First-principles data

Ni3Pt2Au (space group P4/mmm) was studied in r2SCAN meta-GGA, where its spontaneous magnetization equals 0.47 T and its spin polarization at EF equals -66 %.
FrNiI3 (space group P6_3/mmc) was studied in r2SCAN+U+rVV10, where its electric field gradient Vzz at I equals -27.2 ×10²¹ V/m², its EFG asymmetry (I) equals 0.55, its unsigned quadrupole coupling constant (QCC) of I equals 452 MHz and its highest nuclear quadrupole resonance frequency of iodine equals 129 MHz.
Within r2SCAN meta-GGA, Cs2YCd3F12 (space group R-3m) is found to have a ħω_p (intraband, unscreened) of 1.12 eV, a lowest principal unscreened plasma frequency of 0.15 eV, a ħω of the lowest plasmon of 1.09 eV, a width of the transparent window on the high-energy side of the plasmon of 0.52 eV, a solar absorptivity of the opaque material of 88 % and a T_vis of a 10 nm film of 96 %.
Within r2SCAN+rVV10, Na3TlCl4 (space group Pmmm) is found to have a conduction-band density-of-states effective mass of 0.64 mₑ, an effective density of states in the conduction band at 300 K of 1.3e+19 per cm³, an energy separation to the next conduction band of 1.08 eV, a mh of 0.65 mₑ, a hole density-of-states effective mass of 1.8 mₑ and an effective density of states in the valence band at 300 K of 6.1e+19 per cm³.
Within r2SCAN+rVV10, Y4SiSb2 (space group I-42d) is found to have a spontaneous magnetization of 0.12 T and a spin polarization at EF of 33 %.
ZnAt2 (space group P4_2/nmc) was studied in r2SCAN shifted to the HSE06 gap + SOC, where its refractive index at 589 nm (E ⊥ c) equals 2.66 and its refractive index n in the crystallographic c direction at λ = 589 nm equals 2.67.
Ba4Pd3NbO12 (space group R-3m) was studied in r2SCAN meta-GGA, where its average volume of barium atoms by Bader partitioning equals 22.5 Å³, its average volume of palladium atoms by Bader partitioning equals 11.0 Å³, its average volume of niobium atoms by Bader partitioning equals 8.8 Å³ and its average volume of oxygen atoms by Bader partitioning equals 12.6 Å³.
Within HSE06 hybrid DFT, BaAlGeH (space group P3m1) is found to have a calculated direct band gap of 1.64 eV and a calculated band gap including spin-orbit coupling of 1.15 eV.
FeNi5 (space group Amm2) was studied in r2SCAN meta-GGA, where its E_f equals 0.0 eV atom⁻¹.
Within r2SCAN+U, Li2Cr3(P2O7)2 (space group P-1) is found to have a CBM effective mass of 12.00 mₑ.
Within r2SCAN meta-GGA, Hf4C2S (space group R-3m) is found to have a perceptual lightness L* of 72, a CIELAB red-green coordinate a* of 4, a color parameter b* of 10 and a colour coordinate C* (CIELAB) of 10.
ScTaMn4 (space group R3m) was studied in r2SCAN meta-GGA, where its atomic volume equals 15 A^3/atom.